| Compound | Space group | System | Functional | Remark | Result |
|---|---|---|---|---|---|
| BiSnBS4 | P21 | S vacancy, site 2a at 0.1 0.48 0.92 | DD-RSH-CAM | further charges may be stable | (2+/+) double donor level above the valence band 0.89 eV; (2+/+) double donor level below the conduction band 1.34 eV; (+/0) donor level above the valence band 0.92 eV; (+/0) donor level below the conduction band 1.31 eV |
| monoclinic gallium(III) telluride | No. 9 | Ga self-interstitial | HSE | - | (3+/+) transition level above the valence band 0.39 eV; (3+/+) transition level below the conduction band 0.96 eV; (+/0) donor level above the valence band 1.33 eV; (+/0) donor level below the conduction band 0.02 eV |